1. yttrium copper silicide YCu2Si (space group P6_3/mmc, no. 194): PET-MAD-S 1.6 (machine-learned potential) (remark: without LO-TO splitting) top optical phonon 325 cm-1
2. A15 trivanadium silicide (space group Pm-3n, no. 223), -0.8% uniaxial strain along [111]: AM05 density of states within about 0.2 eV of the Fermi level 1.532 states/eV per atom, energy relative to the unstrained cell 0.326 meV/atom, uniaxial stress, positive in tension -1.229 GPa
3. intermetallic RhPdCuAl (space group F-43m, no. 216): r²SCAN+D3(BJ) volume 13.0 Å³/atom
4. Sr2Ca2Zn2P2BiSb (space group Cm, no. 8): r2SCAN meta-GGA volume 26.9 Å³/atom
5. barium silver phosphide Ba2Ag3P (space group Pmm2, no. 25): r2SCAN meta-GGA calculated band gap 0.00 eV
6. 2H-silicon, +1.5% biaxial strain in the (0001) plane, other dimensions held: PET-OMat-S (machine-learned potential) lowest optical phonon at the zone centre (negative if imaginary) 109.8 cm⁻¹
7. chalcopyrite CuBSe2, -3% uniaxial strain along [110]: DFT (PBEsol) static permittivity 10.9
8. intermetallic InGa2Zn (space group R-3m, no. 166), on the lattice of InGa2Al: DFT (PBEsol) resistivity times mean free path, ρλ (in the basal plane) 6.370 10⁻¹⁶ Ω m², resistivity times mean free path, ρλ (along c) 6.465 10⁻¹⁶ Ω m²